Simulation summary

compound, space group, case, theory, remark, result, experiment
In5PAs2Sb2, C2/m, +4.5% shear strain between [001] and [010], r²SCAN+SOC, -, DOS near EF (about ±0.2 eV) 0.451 states/eV per atom, -
Ga3Al3InP4Sb3, Cm, under biaxial strain of +3% in the (001) plane, DFT-HSE06, -, calculated E_gap 0.91 eV, -
Al3InP2Sb2, P-4m2, using the InGa3P2Sb2 cell parameters, DFT-HSE06, without LO-TO splitting, top zone-centre optical mode 398 cm⁻¹, -
YCu3P, I4mm, on the lattice of YRh3P, DFT-PBEsol, -, room-temperature resistivity 17.5 uOhm cm, -
CdZnTe2, Pmc21, +3% shear strain between [100] and [001], PBE0, -, "calculated direct gap Eg,dir 2.439 eV", -
TiNbAl4, F-43m, -, DFT-r2SCAN, -, "DOS near EF (about ±0.2 eV) 0.443 states/eV per atom; free-carrier plasma energy averaged over all directions 3.694 eV; product of resistivity and electron mean free path, averaged over directions 17.02 10⁻¹⁶ Ω m²", -
Al2GaScN4, P-42m, under biaxial strain of +1.5% in the (001) plane, SCAN+rVV10, -, atomic volume 11.7 Å3/atom, -
MoTiGe2Si2, Amm2, "[001] axis strained by +2%, remaining dimensions unchanged", DFT (LDA), -, calculated E_gap 0.00 eV, -
Al3InP2As2, P-4m2, "[110] axis strained by +2%, remaining dimensions unchanged", PET-OMAD-S (machine-learned potential), -, strain-induced change in total energy 2.902 meV per atom; uniaxial normal stress (compression negative) 2.023 GPa, -
Ti2Na2RbCsO6, Amm2, -, DFT-r2SCAN, -, lattice parameter a 5.588 Å; lattice parameter b 5.950 Å; unit-cell parameter c 11.07 Å; volumetric mass density 4.116 g/cc; mean nearest-neighbour distance 2.110 Å; mean Ti–neighbor distance (5 nearest neighbors) 1.923 Å, -
AlB2-type niobium diboride, -, under biaxial strain of +0.8% in the (10-10) plane, PBEsol+SOC, -, DOS near EF (about ±0.2 eV) 0.342 states/eV per atom; average Fermi velocity 8.183 10⁵ m/s; strain-induced change in total energy 2.323 meV per atom; average in-plane stress (tensile positive) 5.097 GPa, -
Si2SnGe, Cc, uniaxial strain ∥ [001]: +2%, MS-PBEl, -, strain-induced change in total energy 3.850 meV per atom; uniaxial normal stress (compression negative) 2.690 GPa, -
ZnVCaF6, P312, using the SrVZnF6 cell parameters, DFT-r2SCAN, without LO-TO splitting, top zone-centre optical mode 400 cm⁻¹, -
MgCaO2, R-3m, -1.6% biaxial strain in the (0001) plane, DFT-PBEsol, -, lowest optical-branch frequency at the BZ center (negative for an imaginary mode) 216.1 cm⁻¹; average high-frequency dielectric constant 3.680; polarization-averaged long-wavelength refractive index 1.918; signed birefringence (nε − nω) 0.007, -
AgCu2Lu3O6, C2/m, -, r²SCAN+rVV10, -, CBM effective mass 0.63 m0, -
Zn5Hg3S5Se3, P3m1, under biaxial strain of +2.4% in the (0001) plane, DFT-PBEsol, -, strain-induced change in total energy 8.234 meV per atom; average in-plane stress (tensile positive) 2.387 GPa, -
TiSi2C3, Imm2, -, RPA@r²SCAN, -, formation enthalpy -0.13 eV per atom, -
Pd2V, Immm, -, DFT-r2SCAN, -, DOS near EF (about ±0.2 eV) 0.811 states/eV per atom; average Fermi velocity 4.124 10⁵ m/s, -
Fr4BiAsSb4, Fmm2, -, PET-MAD-S 1.6 (machine-learned potential), without LO-TO splitting, top zone-centre optical mode 228 cm⁻¹, -
Ta2GeSi3, Cm, -, TM, -, DOS near EF (about ±0.2 eV) 0.274 states/eV per atom, -
LaSi2Al2, I4/mmm, using the LaGa2Al2 cell parameters, HISS, -, calculated E_gap 0.00 eV, -
Ti2HgCl4, C2/m, at 2 GPa, r²SCAN+rVV10, without LO-TO splitting, top zone-centre optical mode 406 cm⁻¹, -
SrHfO3 (strontium hafnate), R-3c, -, DFT-PBEsol, -, volumetric mass density 7.707 g/cc; mean nearest-neighbour distance 2.160 Å; lattice parameter a 5.779 Å; unit-cell parameter c 14.04 Å; average distance from the Hf site to its 6 nearest neighbors 2.073 Å, SrHfO3 (perovskite): density = 7.74 g/cm³ (from unit-cell volume)
Lu2TiNbGe2, P-4m2, -, DFT-HSE06, without LO-TO splitting, top zone-centre optical mode 289 cm⁻¹, -